Simulation summary

According to RPBE, the fcc Al(111) / about 10 Å of melt-quenched TiN / fcc Al(111) junction (the lowest in energy of 3 small samples, listed from the bottom up, close-packed rows parallel, the two leads aligned) (remark: the same calculation in r2SCAN missed its lab check; a learned potential made the glass; the film has reacted with the leads) has a rigid work of separation (at the weakest rigid cut) of 1.34 J/m², a relaxed work of separation (at the weakest rigid cut) of 1.32 J/m², a rigid work of separation (between the lower Al and the TiN) of 6.18 J/m² and a rigid work of separation (between the TiN and the upper Al) of 3.94 J/m².

At the r2SCAN+rVV10 on r2SCAN geometries level, cleavage along the (110) plane of tetragonal titanium trialuminide (I4/mmm) (D022 structure, cut between atomic planes 1.35 Å apart, with Al outermost on one side and Ti and Al on the other) (remark: not checked against measurements; r2SCAN probably overstates the clean faces' magnetism) shows a rigid work of separation (both faces together, unrelaxed) of 4.37 J/m² and a peak traction (in rigid separation, estimated at r2SCAN's peak opening) of 26.5 GPa.